- Pd5Ni [P4/mmm]: HSE06 (remark: doubtful: it includes the strain energy of another functional's geometry) formation energy per atom -0.14 eV/atom
- Bi2OS2 [P4/nmm], P on the S site (P_S) (1-fold site), 25% P-doped: HSE06+SOC (remark: doubtful: the moment doesn't fit the electron count, so bands are partly filled on this k-mesh) calculated electronic gap between occupied and empty levels 0.000 eV, net spin magnetization integrated over the cell 0.860 μB, highest spin moment of any atom 0.337 μB, maximum absolute local orbital moment 0.046 μB
- SrRuP [P4/nmm], (100) surface, 10.0 Å film: r²SCAN average nearest-neighbor distance ⟨dNN⟩ 2.588 Å, separation of the film's two opposite outermost atomic planes 8.148 Å, minimum distance between any two atoms 2.276 Å
- Ta2NbVO10 [Amm2]: HSE06 lattice parameter a 7.004 Å, b lattice parameter 7.041 Å, c lattice constant 9.217 Å
- AlB2-type hafnium diboride [P6/mmm], Br on the B site (Br_B), substituted fraction x = 1/16: r²SCAN (remark: doubtful: the cell, or its vacuum, may be too small for this result) ⟨d⟩ from the doped site to its 3 NNs 2.655 Å, lattice volume change on a per-atom basis 9.704 %
- Co2NiAl5 [I4mm]: r2SCAN+rVV10 near-Fermi-level density of states (DOS, window half-width ≈ 0.2 eV) 0.506 states/eV per atom
- Y2NbIr3 [P63/mmc], Ta on the Y site (Ta_Y), substituted fraction x = 1/12: r²SCAN (remark: doubtful: it includes the strain energy of another functional's geometry) substitutional energy 1.81 eV
- ordered In0.5Al0.5S [C2/m], I on the S site (I_S) (2-fold site), substituted fraction x = 1/16: r²SCAN (remark: doubtful) substitutional energy 1.01 eV
- MgIr4 [I4/m]: r²SCAN mean atomic volume 14.4 Å³/atom
- Cd4HfSn3O12 [P-1]: r²SCAN conduction-band effective mass 0.23 m₀
- galena (lead monosulfide), Ag on the Pb site (Ag_Pb), substituted fraction x = 1/16: HSE06 calculated width of the largest electronic gap close to EF 0.625 eV, calculated electronic gap between occupied and empty levels 0.000 eV; vs measured: undoped PbS (cubic, Fm-3m): band gap = 0.41 eV (298 K)
- V2CoPd(110) slab [P4/mmm], 3.7-Å-thick slab: r²SCAN near-Fermi-level density of states (DOS, window half-width ≈ 0.2 eV) 1.404 states/eV per atom